Computed values

r²SCAN+rVV10 gives the band of the O-H stretch of OH bonded to Si (2 modes per cell) at the reacting site after the step Ga-O-H* + HfCl4 → Ga-O-HfCl3* + HCl (earlier: GaMe3 binds at O-H and loses Me as CH4, then H2O replaces the grafted group's Me with OH, releasing CH4 (twice)) on α-cristobalite SiO2(101) with 4.9 single silanols per nm² (1.6 nm² cell) (remark: not checked against measurements; the product may have lower forms) an infrared band strength per cell for out-of-plane polarisation of 37 km/mol.
rev-vdW-DF2 predicts that the band of the antisymmetric Ge-Si stretch of Si bonded to two Cl and two Ge (mixed with the skeletal bend at Si bonded to two Cl and two Ge; one mode per cell) at the reacting site after the step SiCl2(g) → SiCl2* (at neighbouring atoms of two dimers in one row (bare Ge and bare Ge)) on clean, 2×1-reconstructed (001) face of silicon (cell area 2.4 nm²) (remark: not checked against measurements; the product may have lower forms) has an infrared band strength per cell for out-of-plane polarisation of 0.4 km/mol.
DFT (PBEsol) predicts that the band of the symmetric C-H stretch of CH3 bonded to C (3 modes per cell) at the reacting site after the step O-H* + Si(OEt)4 → O-Si(OEt)3* + EtOH on a-InGaZnO₄ with 6.9 surface OH sites per nm² (cell area 1.2 nm²) (remark: not checked against measurements; one small patch, and a learned potential made the glass; the product may have lower forms) has an infrared band strength per cell for out-of-plane polarisation of 0.9 km/mol.
rev-vdW-DF2 gives the band of the free N-H stretch of hydrogen-bonded NH2 bonded to Hf and Si (one mode per cell) at the reacting site after the step N-HfCl2(NH2)* + NH3 → N-HfCl(NH2)2* + HCl (earlier: HfCl4 binds at N-H and loses Cl as HCl, then NH3 replaces the grafted group's Cl with NH2, releasing HCl) on β-Si3N4(0001) with 6.0 NH2 and 6.0 NH per nm² (1.5 nm² cell) (remark: not checked against measurements; the product may have lower forms) an infrared band strength per cell for out-of-plane polarisation of 5.8 km/mol.